Relaxed structures from a DFT study of these cases:
- an O vacancy with added 2 H near the interface of amorphous Al2O3 on ZnO(11-20)
- an O vacancy near the interface of amorphous Al2O3 on ZnO(11-20)

They can include metastable forms and reference structures, such as a clean host or a free molecule. Learned potentials proposed many of the starting structures, and made any amorphous part.

A periodic cell (Al50H2O138Zn64, charge +4), relaxed in r2SCAN:
254
Lattice="11.2082 0 0 0 10.4233 0 0 0 24.4161" pbc="T T T"
Zn 7.53 2.683 0.254
O 3.883 7.161 0.535
O 9.607 1.793 0.553
O 7.543 4.621 0.606
Zn 3.785 5.16 0.631
O 7.531 10.068 0.611
Zn 9.52 10.247 0.603
Zn 1.83 2.622 0.762
O 1.821 4.623 0.761
Zn 1.953 7.933 0.804
O 1.969 9.837 0.757
O 3.755 2.092 0.85
O 9.418 7.307 0.873
Zn 7.59 7.979 0.883
Zn 3.712 0.087 0.971
Zn 9.264 5.284 1.013
O 6.711 2.095 2.172
Zn 10.324 2.53 2.24
Zn 6.632 5.191 2.195
Zn 6.704 0.144 2.327
O 4.724 4.648 2.269
Zn 4.798 7.795 2.27
O 4.864 9.787 2.338
O 10.368 9.791 2.329
Zn 1.021 10.408 2.329
O 1.012 1.97 2.363
Zn 4.867 2.685 2.394
O 10.395 4.525 2.383
O 1.096 7.183 2.445
O 6.649 7.182 2.377
Zn 1.021 5.23 2.491
Zn 10.459 7.838 2.452
Zn 7.611 2.625 3.83
O 3.902 1.954 3.946
O 9.467 1.96 3.92
Zn 2.024 2.557 3.944
O 7.583 4.595 3.878
Zn 3.884 5.217 3.946
O 3.897 7.193 3.929
O 7.612 9.779 3.893
O 2.038 4.535 3.992
Zn 9.453 5.168 4.006
O 9.476 7.148 4.018
Zn 2.04 7.833 4.023
Zn 7.609 7.794 3.966
O 2.026 9.8 3.957
Zn 3.902 10.394 3.96
Zn 9.474 10.409 3.954
O 6.72 1.95 5.497
Zn 4.853 2.576 5.54
Zn 10.444 2.557 5.507
Zn 6.703 5.181 5.509
Zn 4.841 7.78 5.549
Zn 6.714 10.395 5.519
O 1.102 1.936 5.583
O 10.45 4.534 5.588
O 4.837 4.555 5.554
Zn 1.105 5.166 5.588
O 1.103 7.144 5.635
O 6.701 7.155 5.607
Zn 10.445 7.776 5.592
O 4.853 9.754 5.561
O 10.441 9.752 5.565
Zn 1.097 10.386 5.567
Zn 7.684 2.554 7.078
O 7.675 4.531 7.125
O 7.674 9.745 7.138
O 3.939 1.931 7.183
O 9.549 1.924 7.179
Zn 2.072 2.549 7.157
O 2.075 4.525 7.192
Zn 9.536 5.15 7.193
Zn 3.937 5.159 7.174
O 3.929 7.137 7.215
O 9.53 7.126 7.245
Zn 2.068 7.766 7.204
Zn 7.67 7.775 7.17
O 2.058 9.736 7.187
Zn 3.922 10.377 7.151
Zn 9.535 10.371 7.178
Zn 10.513 2.548 8.738
Zn 4.929 2.563 8.733
Zn 6.761 5.166 8.705
Zn 6.745 10.375 8.724
O 1.163 1.912 8.831
O 6.789 1.924 8.753
O 4.903 4.54 8.818
O 10.496 4.527 8.848
Zn 1.153 5.142 8.769
Zn 4.908 7.761 8.777
Zn 10.494 7.751 8.791
O 4.888 9.73 8.766
O 10.481 9.721 8.832
Zn 1.133 10.361 8.774
O 1.149 7.119 8.902
O 6.771 7.138 8.861
Zn 7.751 2.55 10.296
O 7.696 4.53 10.336
O 7.724 9.751 10.345
Zn 3.961 10.37 10.34
O 4.063 1.926 10.401
O 9.63 1.928 10.441
Zn 2.2 2.478 10.362
O 2.168 4.475 10.355
Zn 4.024 5.138 10.433
Zn 9.563 5.116 10.437
Zn 2.217 7.773 10.358
Zn 7.731 7.796 10.389
O 2.083 9.717 10.401
Zn 9.586 10.371 10.424
O 4.035 7.114 10.485
O 9.58 7.108 10.518
Zn 10.711 2.492 11.934
Zn 6.76 5.121 11.927
Zn 10.678 7.824 11.88
O 4.953 9.734 11.938
O 6.826 1.926 12.019
Zn 1.31 4.926 11.959
Zn 6.811 10.311 11.98
O 1.365 1.901 12.13
Zn 4.893 2.537 12.06
O 10.559 4.502 12.147
Zn 4.912 7.744 12.121
Zn 1.293 10.353 12.092
O 4.899 4.562 12.213
O 10.58 9.755 12.154
O 1.218 7.025 12.317
O 6.841 7.09 12.262
O 8.184 9.334 13.109
O 8.002 4.307 13.187
O 2.668 9.449 13.227
O 3.78 1.625 13.405
O 9.315 1.698 13.395
Al 7.731 2.584 13.4
O 2.473 4.25 13.471
O 3.75 6.85 13.524
Al 7.913 7.68 13.524
Al 4.197 10.33 13.517
H 0.765 5.895 13.62
Al 2.26 7.813 13.576
Al 9.633 4.857 13.677
O 9.516 6.828 13.734
Al 9.555 10.301 13.667
Al 2.233 2.433 13.762
Al 4.034 5.086 13.763
O 0.608 2.9 14.383
O 0.325 5.547 14.428
O 5.616 9.95 14.442
O 11.041 0.281 14.582
O 6.81 2.054 14.794
Al 10.415 2.019 14.864
O 0.992 8.175 14.9
Al 10.844 7.067 15.021
O 9.575 3.8 15.115
O 4.939 4.332 15.084
O 7.446 7.548 15.284
Al 6.838 0.314 15.37
Al 1.397 4.304 15.363
H 6.543 7.957 15.428
O 8.616 10.377 15.431
O 2.447 0.275 15.712
Al 0.941 9.888 15.692
O 2.54 2.922 15.786
O 2.775 5.512 15.834
Al 6.119 3.195 15.986
O 5.038 7.633 16.348
O 10.075 6.75 16.5
O 10.152 1.86 16.613
Al 3.698 4.062 16.561
O 6.962 4.78 16.555
Al 10.059 3.617 16.81
Al 8.545 7.478 16.804
Al 3.176 1.409 16.87
O 4.689 2.569 16.933
O 0.383 4.502 16.871
Al 6.027 6.224 16.88
Al 3.419 6.756 17.028
O 6.377 10.362 17.028
Al 9.456 0.182 17.073
O 11.096 9.734 17.164
O 7.253 2.486 17.329
O 4.619 5.435 17.633
Al 5.06 9.128 17.657
O 1.747 6.886 17.763
O 8.794 8.893 17.773
O 3.956 0.044 17.886
O 7.252 6.968 17.927
Al 7.541 4.037 18.068
Al 0.28 5.924 18.083
O 9.266 4.417 18.181
Al 6.962 1.071 18.33
O 2.097 1.5 18.399
O 2.92 3.937 18.434
O 3.928 7.89 18.434
O 8.674 0.73 18.633
Al 11.085 9.012 18.828
Al 7.622 8.383 19.029
Al 1.416 2.989 19.087
Al 4.507 4.383 19.113
O 10.64 7.252 19.09
Al 2.82 0.116 19.23
Al 2.413 7.696 19.221
O 6.139 9.293 19.208
O 6.263 4.059 19.288
O 1.615 9.235 19.292
O 10.915 2.415 19.402
O 0.565 4.742 19.458
Al 10.038 3.957 19.82
O 6.283 1.473 20.022
Al 9.698 1.261 20.079
O 8.625 2.823 20.193
O 10.377 9.932 20.154
O 2.138 6.676 20.532
O 8.142 7.774 20.548
Al 5.657 10.313 20.601
Al 6.989 3.088 20.691
O 4.053 4.761 20.749
Al 9.766 6.978 20.696
O 3.866 10.296 20.7
O 1.901 3.056 20.822
Al 2.174 4.872 20.793
O 9.522 5.237 20.946
O 6.809 4.439 21.823
O 11.011 7.712 21.756
O 10.085 1.162 21.917
O 6.631 9.645 21.895
Al 10.846 9.911 21.944
O 1.343 0.185 21.994
Al 5.197 5.109 22.102
O 5.394 6.867 22.14
Al 1.646 1.983 22.183
Al 1.534 7.151 22.209
Al 7.058 7.788 22.19
O 1.709 5.315 22.419
Al 3.075 10.121 22.409
Al 8.633 4.956 22.589
O 2.876 8.289 22.574
O 3.272 1.573 22.736
O 8.479 6.815 22.78
O 8.714 3.245 22.961
Al 10.075 2.265 23.323
O 0.631 2.758 23.438
Al 4.533 7.931 23.448
O 10.115 9.259 23.448
O 4.534 4.18 23.469
O 6.099 1.587 23.597
O 10.223 5.288 23.647
Al 10.155 7.419 23.607
O 4.489 9.812 23.592
Al 4.525 2.403 23.682
Al 6.327 10.169 23.653
Al 0.757 5.123 23.848
O 6.346 8.226 23.855
O 0.78 7.022 23.951

A periodic cell (Al50H2O138Zn64, charge +4), relaxed in r2SCAN:
254
Lattice="11.2082 0 0 0 10.4233 0 0 0 24.4161" pbc="T T T"
Zn 7.528 2.677 0.251
O 9.616 1.782 0.549
O 3.886 7.153 0.537
O 7.542 4.615 0.612
Zn 3.788 5.152 0.63
O 7.529 10.057 0.603
Zn 9.521 10.237 0.594
O 3.757 2.086 0.848
Zn 1.831 2.615 0.762
O 1.82 4.617 0.764
Zn 1.955 7.927 0.799
O 1.972 9.833 0.757
O 9.421 7.305 0.866
Zn 7.59 7.969 0.872
Zn 3.716 0.079 0.969
Zn 9.265 5.281 1.012
O 6.715 2.095 2.178
Zn 10.329 2.532 2.233
Zn 6.633 5.189 2.202
Zn 6.709 0.142 2.321
O 4.724 4.647 2.276
Zn 4.801 7.794 2.269
O 4.868 9.788 2.342
O 10.374 9.79 2.319
Zn 1.026 10.41 2.328
O 1.018 1.974 2.372
Zn 4.868 2.683 2.394
O 10.398 4.527 2.386
O 1.102 7.183 2.446
O 6.654 7.182 2.375
Zn 10.464 7.837 2.445
Zn 1.027 5.229 2.499
Zn 7.616 2.63 3.836
O 9.473 1.969 3.919
O 7.584 4.601 3.891
O 3.905 7.201 3.933
O 7.618 9.788 3.896
Zn 9.482 10.417 3.939
O 3.91 1.964 3.958
Zn 2.03 2.567 3.953
O 2.039 4.546 4.012
Zn 3.888 5.224 3.957
Zn 9.457 5.177 4.008
O 9.483 7.157 4.017
Zn 2.046 7.839 4.024
Zn 7.616 7.801 3.959
O 2.036 9.808 3.956
Zn 3.911 10.402 3.964
O 6.727 1.966 5.514
Zn 10.455 2.577 5.499
Zn 6.708 5.192 5.524
O 10.455 9.764 5.546
Zn 6.723 10.412 5.519
O 1.113 1.955 5.603
Zn 4.858 2.596 5.553
O 4.838 4.574 5.575
O 10.454 4.552 5.596
Zn 1.114 5.18 5.618
O 1.115 7.159 5.641
O 6.71 7.168 5.603
Zn 4.847 7.792 5.552
Zn 10.457 7.785 5.591
O 4.865 9.769 5.571
Zn 1.111 10.403 5.565
Zn 7.688 2.574 7.096
Zn 9.55 10.396 7.146
O 9.555 1.947 7.173
O 3.957 1.956 7.207
Zn 2.087 2.575 7.177
O 2.078 4.549 7.234
O 7.671 4.55 7.156
Zn 3.939 5.185 7.199
Zn 9.541 5.173 7.203
O 3.942 7.165 7.221
O 9.54 7.15 7.249
Zn 2.074 7.788 7.216
Zn 7.685 7.792 7.156
O 2.076 9.766 7.186
O 7.686 9.768 7.154
Zn 3.938 10.403 7.158
Zn 10.541 2.598 8.709
Zn 6.746 5.202 8.727
Zn 6.76 10.39 8.721
O 6.802 1.935 8.797
Zn 4.934 2.593 8.766
O 10.507 4.565 8.847
Zn 1.182 5.163 8.843
O 6.761 7.181 8.839
Zn 4.888 7.802 8.794
Zn 10.522 7.754 8.803
O 10.491 9.732 8.786
O 4.904 9.779 8.799
Zn 1.139 10.402 8.763
O 1.186 1.957 8.868
O 4.894 4.568 8.857
O 1.175 7.143 8.897
Zn 7.786 2.677 10.281
Zn 3.875 10.42 10.322
Zn 9.63 10.418 10.349
O 4.071 1.972 10.442
O 9.615 1.95 10.388
Zn 2.201 2.58 10.415
O 7.706 4.633 10.374
Zn 7.739 7.716 10.371
Zn 2.197 7.775 10.414
O 2.052 9.736 10.383
O 2.146 4.562 10.483
Zn 9.609 5.135 10.475
Zn 4.015 5.188 10.479
O 9.603 7.139 10.532
O 4.062 7.162 10.501
O 7.74 9.736 10.462
Zn 6.518 0.229 11.708
Zn 10.762 2.413 11.857
O 4.875 9.772 11.932
O 6.835 2.097 12.021
Zn 10.661 7.836 11.967
H 8.151 9.434 11.98
O 1.396 1.87 12.141
Zn 4.841 2.641 12.12
O 10.604 4.396 12.067
Zn 1.261 5.122 12.137
Zn 6.862 5.13 12.062
Zn 4.942 7.769 12.142
O 10.528 9.815 12.099
Zn 1.285 10.333 12.093
O 1.277 7.164 12.202
O 4.951 4.631 12.257
O 6.91 7.136 12.306
O 8.066 9.487 12.982
O 8.196 4.306 13.245
O 2.643 9.457 13.244
O 9.344 1.648 13.393
O 3.772 1.653 13.436
Al 7.799 2.596 13.453
O 2.465 4.26 13.487
O 3.768 6.869 13.527
Al 2.26 7.802 13.57
Al 7.929 7.782 13.582
Al 4.149 10.349 13.554
Al 9.601 10.253 13.662
Al 2.206 2.459 13.776
Al 9.956 4.452 13.76
Al 4.017 5.109 13.784
O 9.669 7.536 13.776
O 0.497 2.929 14.299
O 0.131 5.473 14.367
O 5.579 9.934 14.445
O 11.086 0.203 14.581
O 6.794 2.034 14.779
Al 10.429 1.902 14.914
Al 10.898 7.031 14.974
O 1.107 8.091 14.962
O 4.899 4.306 15.084
O 9.503 3.549 15.236
Al 6.818 0.295 15.348
Al 1.31 4.365 15.295
O 7.453 7.547 15.291
O 8.609 10.313 15.356
H 6.496 7.834 15.485
O 2.465 0.223 15.729
O 2.451 2.905 15.727
Al 0.978 9.795 15.707
O 2.736 5.509 15.801
Al 6.08 3.169 15.972
O 5.091 7.612 16.34
Al 3.627 4.028 16.522
O 6.925 4.75 16.532
O 10.137 6.703 16.503
O 10.241 1.69 16.668
Al 8.58 7.391 16.784
Al 3.157 1.376 16.875
O 4.635 2.542 16.894
Al 10.096 3.442 16.908
O 0.376 4.409 16.885
Al 6.009 6.183 16.921
Al 3.379 6.734 17
O 6.381 10.345 17.011
Al 9.451 0.063 17.064
O 11.1 9.62 17.156
O 7.232 2.459 17.314
O 4.574 5.417 17.621
Al 5.058 9.116 17.633
O 8.752 8.844 17.718
O 1.72 6.837 17.767
O 3.972 0.041 17.904
O 7.288 6.88 17.933
Al 7.528 4.019 18.034
Al 0.213 5.902 18.022
O 9.253 4.369 18.177
Al 6.966 1.044 18.313
O 2.076 1.465 18.398
O 2.896 3.896 18.396
O 3.895 7.881 18.372
O 8.668 0.676 18.615
Al 11.107 8.97 18.84
Al 7.615 8.328 19.002
Al 1.395 2.976 19.053
Al 4.478 4.347 19.087
O 10.61 7.231 19.091
Al 2.819 0.092 19.235
Al 2.404 7.656 19.203
O 6.129 9.236 19.187
O 10.884 2.411 19.335
O 6.242 4.032 19.257
O 1.625 9.203 19.301
O 0.541 4.739 19.449
Al 10.021 3.946 19.821
O 6.277 1.439 19.997
Al 9.693 1.24 20.051
O 10.386 9.918 20.142
O 8.617 2.789 20.194
O 2.148 6.661 20.534
O 8.133 7.759 20.539
Al 5.656 10.277 20.575
Al 6.973 3.064 20.663
O 4.028 4.728 20.726
Al 9.754 6.958 20.697
O 3.868 10.272 20.7
O 1.863 3.037 20.8
Al 2.137 4.855 20.777
O 9.502 5.217 20.948
O 6.79 4.408 21.803
O 11.006 7.687 21.754
O 10.102 1.165 21.896
O 6.625 9.628 21.883
Al 10.849 9.908 21.934
O 1.347 0.17 21.989
Al 5.178 5.087 22.078
O 5.387 6.846 22.131
Al 1.642 1.971 22.174
Al 1.534 7.136 22.204
Al 7.051 7.771 22.178
O 1.695 5.297 22.412
Al 3.079 10.108 22.407
Al 8.624 4.941 22.589
O 2.875 8.274 22.578
O 3.272 1.566 22.725
O 8.474 6.801 22.773
O 8.711 3.234 22.968
Al 10.077 2.256 23.317
O 0.635 2.745 23.437
Al 4.532 7.916 23.444
O 10.113 9.253 23.433
O 4.524 4.171 23.461
O 6.097 1.576 23.598
O 10.22 5.279 23.646
Al 10.157 7.41 23.597
O 4.489 9.801 23.592
Al 6.325 10.158 23.642
Al 4.523 2.394 23.676
Al 0.754 5.115 23.849
O 6.345 8.212 23.844
O 0.782 7.013 23.95

A periodic cell (Al50H2O138Zn64, charge +4), relaxed in r2SCAN:
254
Lattice="11.2082 0 0 0 10.4233 0 0 0 24.4161" pbc="T T T"
Zn 7.556 2.703 0.255
O 3.913 7.174 0.528
O 9.645 1.79 0.563
Zn 3.81 5.171 0.633
O 7.554 10.077 0.615
Zn 9.541 10.252 0.611
O 7.553 4.627 0.663
O 3.771 2.103 0.835
Zn 1.845 2.631 0.764
O 1.841 4.64 0.797
Zn 1.986 7.947 0.835
O 1.991 9.847 0.774
O 9.432 7.324 0.871
Zn 7.6 7.987 0.891
Zn 3.735 0.099 0.951
Zn 9.28 5.298 1.008
O 6.713 2.101 2.182
Zn 10.33 2.543 2.246
Zn 6.635 5.197 2.238
Zn 6.711 0.15 2.32
O 4.724 4.655 2.289
Zn 4.808 7.803 2.273
O 4.871 9.794 2.333
O 10.381 9.79 2.338
Zn 1.027 10.419 2.331
O 1.019 1.981 2.364
Zn 4.87 2.69 2.392
O 10.393 4.538 2.405
O 6.658 7.191 2.389
Zn 1.024 5.233 2.52
O 1.099 7.185 2.454
Zn 10.459 7.837 2.467
Zn 7.602 2.63 3.839
O 3.896 1.958 3.943
O 9.457 1.962 3.915
Zn 2.02 2.563 3.944
O 7.57 4.599 3.935
O 3.892 7.194 3.925
O 7.61 9.776 3.889
Zn 3.896 10.397 3.943
Zn 9.469 10.409 3.947
O 2.027 4.54 4.035
Zn 3.876 5.219 3.962
Zn 9.443 5.17 4.026
O 9.469 7.147 4.033
Zn 2.032 7.833 4.036
Zn 7.602 7.792 3.991
O 2.025 9.799 3.961
O 6.696 1.951 5.503
Zn 4.832 2.576 5.545
Zn 10.423 2.556 5.503
Zn 4.829 7.781 5.543
Zn 6.699 10.395 5.5
O 1.079 1.932 5.571
O 10.421 4.532 5.632
O 4.814 4.552 5.584
Zn 1.078 5.162 5.625
Zn 6.684 5.178 5.565
O 1.076 7.136 5.634
O 6.688 7.152 5.639
Zn 10.416 7.767 5.624
O 10.43 9.742 5.557
O 4.84 9.755 5.55
Zn 1.08 10.38 5.558
Zn 2.037 2.561 7.133
Zn 7.652 2.555 7.083
O 7.655 9.732 7.112
Zn 3.893 10.375 7.126
O 3.9 1.931 7.191
O 9.51 1.913 7.157
O 7.632 4.529 7.211
Zn 9.501 5.142 7.238
Zn 3.902 5.155 7.196
O 3.901 7.131 7.197
Zn 2.031 7.743 7.206
Zn 7.64 7.764 7.222
O 2.042 9.716 7.178
Zn 9.512 10.358 7.158
O 2.033 4.53 7.255
O 9.496 7.114 7.28
Zn 4.891 2.577 8.732
Zn 10.446 2.56 8.72
Zn 4.894 7.751 8.741
O 4.868 9.721 8.736
Zn 1.083 10.343 8.735
Zn 6.72 10.376 8.675
O 1.089 1.893 8.776
O 6.739 1.928 8.756
Zn 6.736 5.165 8.805
O 10.461 9.668 8.788
O 4.867 4.545 8.853
O 10.427 4.528 8.924
Zn 1.098 5.113 8.854
O 1.091 7.094 8.892
O 6.747 7.13 8.935
Zn 10.426 7.698 8.867
O 9.485 1.879 10.333
Zn 2.179 2.359 10.264
Zn 7.665 2.624 10.288
Zn 2.139 7.856 10.286
O 7.702 9.682 10.252
Zn 3.965 10.383 10.299
O 4.046 1.929 10.426
O 2.09 4.414 10.439
Zn 3.921 5.113 10.445
O 3.918 7.097 10.39
O 2.081 9.787 10.386
Zn 9.543 10.314 10.354
O 7.641 4.592 10.52
Zn 7.676 7.747 10.523
Zn 9.562 5.063 10.584
O 9.544 7.066 10.638
Zn 6.861 10.421 11.803
Zn 10.539 2.078 11.897
O 4.997 9.752 11.883
O 6.774 1.976 12.005
Zn 4.753 7.721 11.979
O 1.285 1.892 12.094
Zn 4.809 2.555 12.116
Zn 1.331 4.007 12.118
Zn 6.674 5.244 12.078
Zn 10.402 7.886 12.106
O 10.526 9.877 12.07
Zn 1.282 10.329 12.102
O 10.536 4.218 12.184
O 4.812 4.556 12.214
H 1.193 6.393 12.208
O 1.237 7.357 12.267
O 6.611 7.21 12.427
O 7.978 9.479 13.116
O 2.742 9.456 13.249
O 9.278 1.663 13.427
Al 7.69 2.462 13.434
O 7.721 4.258 13.445
O 3.848 1.555 13.531
O 3.709 6.783 13.476
Al 4.301 10.271 13.454
O 2.474 4.06 13.665
Al 2.336 7.841 13.698
Al 3.977 5.028 13.782
Al 9.592 9.856 13.782
Al 10.452 4.27 13.937
Al 6.96 8.25 13.864
O 10 8.052 14.03
Al 2.304 2.187 14.284
O 0.474 2.906 14.434
H 7.699 4.615 14.353
O 0.32 5.591 14.415
O 5.744 9.628 14.397
O 11.058 0.182 14.572
O 6.716 1.913 14.789
Al 10.317 1.802 14.918
O 4.903 4.24 15.049
Al 11.051 7.153 15.088
O 1.324 8.176 15.143
O 9.47 3.637 15.231
O 7.405 7.345 15.337
Al 6.871 0.231 15.395
Al 1.458 4.457 15.403
O 8.637 10.333 15.481
O 2.291 0.648 15.55
Al 0.982 9.9 15.73
O 2.837 5.569 15.834
O 2.49 3.016 15.943
Al 6.101 3.146 15.964
O 6.964 4.789 16.329
O 4.918 7.727 16.339
Al 6.159 6.4 16.537
Al 3.754 4.126 16.613
O 10.234 6.742 16.567
O 10.226 1.724 16.674
Al 8.619 7.421 16.678
Al 3.174 1.482 16.946
O 4.684 2.549 16.936
Al 10.122 3.478 16.903
O 0.402 4.453 16.887
O 6.303 0.017 17.028
Al 9.473 0.078 17.134
Al 3.472 6.787 17.068
O 11.158 9.692 17.204
O 7.282 2.576 17.304
O 4.756 5.482 17.523
O 8.77 8.844 17.704
Al 5.032 9.102 17.659
O 3.796 10.358 17.738
O 1.774 6.869 17.793
Al 7.528 4.231 17.917
O 7.336 6.829 17.867
Al 0.232 5.961 18.032
O 9.271 4.405 18.166
Al 7.005 1.149 18.287
O 3.006 4.038 18.449
O 2.17 1.561 18.475
O 3.97 7.85 18.534
O 8.682 0.718 18.634
Al 11.141 8.998 18.88
Al 7.618 8.269 18.953
Al 1.443 3.083 19.088
Al 4.598 4.556 19.092
O 10.655 7.276 19.128
Al 2.836 0.105 19.235
O 6.336 4.142 19.233
Al 2.427 7.668 19.249
O 6.16 9.244 19.162
O 10.939 2.438 19.339
O 1.652 9.224 19.341
O 0.556 4.769 19.426
Al 10.052 3.975 19.805
O 6.305 1.498 19.96
Al 9.735 1.28 20.076
O 8.687 2.807 20.25
O 10.412 9.957 20.16
O 8.143 7.764 20.516
Al 5.731 10.311 20.547
Al 7.029 3.132 20.604
O 2.148 6.671 20.57
Al 9.778 6.994 20.717
O 3.934 10.312 20.654
O 1.912 3.11 20.833
O 4.124 4.804 20.754
Al 2.256 4.895 20.851
O 9.551 5.246 20.944
O 6.859 4.432 21.802
O 11.04 7.727 21.774
O 10.154 1.193 21.921
O 6.673 9.667 21.875
O 1.399 0.201 21.973
Al 10.891 9.936 21.951
Al 5.261 5.117 22.116
O 5.44 6.875 22.143
Al 1.685 2.001 22.178
Al 1.569 7.175 22.232
Al 7.093 7.805 22.166
Al 3.137 10.142 22.373
O 1.793 5.337 22.48
Al 8.685 4.968 22.567
O 2.921 8.313 22.56
O 3.326 1.594 22.7
O 8.524 6.835 22.753
O 8.772 3.283 23.022
Al 10.122 2.277 23.34
Al 4.57 7.946 23.441
O 10.149 9.284 23.45
O 0.682 2.752 23.454
O 4.583 4.194 23.479
O 6.137 1.599 23.612
Al 10.187 7.443 23.61
O 4.527 9.831 23.581
Al 6.366 10.186 23.641
Al 4.564 2.415 23.676
O 10.268 5.328 23.653
O 6.386 8.247 23.838
Al 0.799 5.171 23.881
O 0.816 7.059 23.968
